Calculated properties

Ca3MgSi2O8 (space group P21/c), (100) surface
functional: DFT (r2SCAN)
surface energy: 1.16 J/m^2

Mn2ZnGa (space group P4/mmm)
functional: DFT (r2SCAN)
bulk modulus B: 90 GPa

Cu2ZnGeTeS3 (space group Cm)
functional: hybrid DFT (HSE06)
calculated band gap Eg: 1.13 eV

Zn2As2O7 (space group Fd-3m)
functional: hybrid DFT (HSE06)
magnetic moment: 0.00 μB per atom